DFT results

compound & theory & remark & defect segregation energy with respect to bulk CoSi$_{2}$ (negative = bound) [eV] \\
\hline
diffusion of the Co vacancy along the Σ9 (221)[1-10] symmetric tilt grain boundary in fluorite CoSi2 & RPBE & not checked against measurements & -0.76 \\